Calculated properties

| crystal | system | method | result |
|---|---|---|---|
| Dy-substituted GaN in the zinc blende structure, with a Dy cation site fraction of 25% | fully relaxed, single Ga36Dy12N48 SQS | r²SCAN+rVV10 | ECN(Ga) 4.0; mean bond distance of Ga to its bonded neighbours 1.968 angstrom; ECN(Dy) 4.0; mean bond distance of Dy to its bonded neighbours 2.219 angstrom; ECN(N) 3.7; mean bond distance of N to its bonded neighbours 1.999 angstrom |
| gas-phase electron collision with CH2FCH=CH2 that yields a singly charged atomic hydrogen cation, neutral CH2FCHCH and 2 free electrons | parent molecule: 3-fluoropropene | r²SCAN-D4//ωB97X-D3(BJ) | thermochemical threshold Eth(0 K) 18.14 eV |